First-principles data

PBE run on (111) surface of rhodium strained by +1.3% and held at 100 °C under a pressure of 100 Pa finished: E_exch with layer 2 (minimum) = 0.00 eV, activation energy for O + H = 1.11 eV, barrier for the reaction of OH with atomic hydrogen = 0.83 eV, log₁₀ of the cleaning time t_clean in s = 0.92